DFT results

| crystal | space group | theory | result |
|---|---|---|---|
| PdRb2Te3O12 | R-3m, #166 | r2SCAN | Te 5p electron count per atom (filled states) 1.3; Te 5p-band center vs. VBM (occupied states) -6.22 eV; O 2p electron count per atom (filled states) 5.0; O 2p-band center vs. VBM (occupied states) -2.93 eV |
| YPt4Zn | F-43m | r2SCAN | Y 4d electron count per atom (filled states) 2.2; band center ε_4d − EF of occupied Y states -3.18 eV; Pt 5d electron count per atom (filled states) 9.0; band center ε_5d − EF of occupied Pt states -3.47 eV; Zn 3d electron count per atom (filled states) 10; band center ε_3d − EF of occupied Zn states -7.42 eV |
| TaMn2Na2Se6 | C2/m, #12 | r2SCAN | Mn 3d electron count per atom (filled states) 5.3; band center ε_3d − EF of occupied Mn states -3.34 eV; Ta 5d electron count per atom (filled states) 3.5; Se 4p electron count per atom (filled states) 4.8; band center ε_4p − EF of occupied Se states -3.01 eV |
| BiInPd2 | P4/mmm, #123 | r2SCAN | Pd 4d electron count per atom (filled states) 9.4; band center ε_4d − EF of occupied Pd states -3.05 eV; In 5s electron count per atom (filled states) 1.1; band center ε_5s − EF of occupied In states -6.61 eV; In 5p electron count per atom (filled states) 2.0; band center ε_5p − EF of occupied In states -3.91 eV |
| Sr3In2Sn4 | C2/m | r2SCAN | In 5s electron count per atom (filled states) 1.2; band center ε_5s − EF of occupied In states -5.96 eV; In 5p electron count per atom (filled states) 2.1; band center ε_5p − EF of occupied In states -3.46 eV; Sn 5s electron count per atom (filled states) 1.5; band center ε_5s − EF of occupied Sn states -7.40 eV |
| TiUBaO6 | P2_1/c, #14 | r2SCAN | Ti 3d electron count per atom (filled states) 2.1; Ti 3d-band center vs. VBM (occupied states) -2.50 eV; O 2p electron count per atom (filled states) 4.7; O 2p-band center vs. VBM (occupied states) -2.14 eV |
| alpha-AlCuCl4 | - | r2SCAN | Cu 3d electron count per atom (filled states) 9.9; Cu 3d-band center vs. VBM (occupied states) -0.39 eV; Al 3p electron count per atom (filled states) 1.5; Cl 3p electron count per atom (filled states) 5.5; Cl 3p-band center vs. VBM (occupied states) -4.12 eV |
| NpNiTlSe3 | P2_1/m, #11 | r²SCAN+rVV10 | Tl 6s electron count per atom (filled states) 1.9; band center ε_6s − EF of occupied Tl states -4.83 eV; Tl 6p electron count per atom (filled states) 0.9; Ni 3d electron count per atom (filled states) 8.7; band center ε_3d − EF of occupied Ni states -2.14 eV; Np 6d electron count per atom (filled states) 2.2 |
| Pd3PtSb | C2/m | r2SCAN | Sb 5p electron count per atom (filled states) 3.1; band center ε_5p − EF of occupied Sb states -4.78 eV |
| Ni7Zr3As4 | C2/m, #12 | r2SCAN | Zr 4d electron count per atom (filled states) 3.2; band center ε_4d − EF of occupied Zr states -3.06 eV; Ni 3d electron count per atom (filled states) 8.9; band center ε_3d − EF of occupied Ni states -2.21 eV; As 4s electron count per atom (filled states) 1.5; band center ε_4s − EF of occupied As states -12.78 eV |
| Zn2MnSr2As2O2 | I4/mmm, #139 | r2SCAN | As 4p electron count per atom (filled states) 4.7; band center ε_4p − EF of occupied As states -4.18 eV; O 2p electron count per atom (filled states) 5.3; band center ε_2p − EF of occupied O states -5.12 eV |
| Ag2BaLi4 | P4_2/mnm, #136 | r2SCAN | Ba 5p electron count per atom (filled states) 6.0; band center ε_5p − EF of occupied Ba states -14.17 eV; Ag 4d electron count per atom (filled states) 9.9; band center ε_4d − EF of occupied Ag states -4.91 eV |
| C12H15N5O3 | P-1, #2 | r²SCAN+rVV10 | N 2p electron count per atom (filled states) 3.4; N 2p-band center vs. VBM (occupied states) -4.76 eV |
| GeNb4Te4 | Pbam, #55 | r²SCAN+rVV10 | Ge 4s electron count per atom (filled states) 1.1; band center ε_4s − EF of occupied Ge states -10.12 eV; Ge 4p electron count per atom (filled states) 2.7; Nb 4d electron count per atom (filled states) 4.3; band center ε_4d − EF of occupied Nb states -2.25 eV; Te 5s electron count per atom (filled states) 1.8 |
| AuTl2F8 | C2/m, #12 | r2SCAN | F 2p electron count per atom (filled states) 5.6; F 2p-band center vs. VBM (occupied states) -3.85 eV |
| CaAgInF6 | P42nm | r2SCAN | Ag 4d electron count per atom (filled states) 10; Ag 4d-band center vs. VBM (occupied states) -0.73 eV; In 5s electron count per atom (filled states) 0.4; In 5s-band center vs. VBM (occupied states) -6.54 eV; In 5p electron count per atom (filled states) 0.5; In 5p-band center vs. VBM (occupied states) -4.98 eV |